First-principles data

Crystal & Symmetry & Case & Method & Remark & Result \\
\hline
tetragonal Ni2PdSi2 & P4/mbm, tetragonal & - & SevenNet-0 (machine-learned potential) & without LO-TO splitting & maximum zone-center phonon frequency (no LO-TO splitting) 351 cm⁻¹ \\
orthorhombic Ag2GaAlO4 & Pmma, orthorhombic & - & r²SCAN+D3(BJ)-ATM & - & theoretical bandgap energy 1.54 eV \\
monoclinic K2InI5 & C2, monoclinic & - & PET-MAD-S 1.6 (machine-learned potential) & - & lowest zone-centre optic mode frequency (negative when imaginary) 16.79 cm⁻¹ \\
cubic Na3TeF & Pm-3m, cubic & -0.8% (001) biaxial strain & MACE-MPA-0 (machine-learned potential) & - & lowest zone-centre optic mode frequency (negative when imaginary) 114.7 cm⁻¹ \\
rhombohedral Cd3HgSb4As4 & R3m, rhombohedral & +1.5% (0001) biaxial strain & DFT-r2SCAN & - & strain component in the direction normal to (0001) -0.919 % \\
trigonal Y2Tl2SSe3 & P3m1, trigonal & - & DFT-PBEsol & - & θ_D from elastic constants 214.8 K \\
hexagonal HfPt2Ga & P63/mmc, hexagonal & - & HSEsol & - & mean density of states in a window of roughly ±0.2 eV centred on E_F 0.287 states/eV per atom \\
tetragonal Ti2ZnSn & I4/mmm, tetragonal & - & DFT-HSE06 & - & ΔE_f -0.33 eV/atom \\
monoclinic BaPdS2O6 & C2/c, monoclinic & same cell size and shape as BaPdSe2O6 & DFT-PBEsol & - & static relative permittivity 8.6 \\
cubic Cs2YAgBr6 & Fm-3m, cubic & - & DFT-PBEsol & - & theoretical minimum direct band gap 3.616 eV \\
trigonal In2GaSb3 & P3m1, trigonal & - & DFT (LDA) & - & volume 31.8 Å3/atom \\
orthorhombic PbSiO4 & Cmmm, orthorhombic & - & PET-OMAD-S+D3(BJ) (machine-learned potential) & - & volume 10.7 Å3/atom \\
KLaSTe & R3m & - & SCAN0 & - & theoretical bandgap energy 3.25 eV \\
orthorhombic K2PtS2 & Cmc21, orthorhombic & - & evGW0@r²SCAN & - & theoretical minimum direct band gap 3.471 eV \\
rhombohedral ScSbNi2O6 & R3, rhombohedral & -0.5% (11-20) biaxial strain & DFT-HSE06 & not the ground state & volume 10.8 Å3/atom \\
rhombohedral Sc2PbZrO6 & R3, rhombohedral & - & DFT-HSE06 & - & theoretical minimum direct band gap 4.355 eV; Voigt–Reuss–Hill shear modulus 66.95 GPa; isotropic Young's modulus in the Voigt–Reuss–Hill (VRH) scheme 175.4 GPa; single-crystal elastic constant C11 281.2 GPa; single-crystal elastic constant C12 138.9 GPa; single-crystal elastic constant C13 91.28 GPa \\